Computed values

| Compound | System | Theory | Remark | ΔE_diss(0 K) [eV] |
|---|---|---|---|---|
| F atom loss from gas-phase (CF3)2CO⁻ to give CF3C(O)CF2⁻ | parent molecule: hexafluoroacetone | ωB97M-V//ωB97X-D3(BJ) | not checked against measurements | 3.79 |
| anion dissociation (CrO3⁻ → CrO2 + O⁻, gas phase) | - | ωB97M-V//ωB97X-D3(BJ) | not checked against measurements; unsure, as CCSD(T) disagrees; the double hybrid and the other functionals disagree | 6.43 |
| the gas-phase dissociation Ta(SH)4⁺ → Ta(SH)3⁺ + SH | - | ωB97M-V//ωB97X-D3(BJ) | not checked against measurements | 3.86 |
| GeF⁺ + OH dissociation channel of isolated GeF(OH)⁺ | - | ωB97M-V//ωB97X-D3(BJ) | not checked against measurements | 1.44 |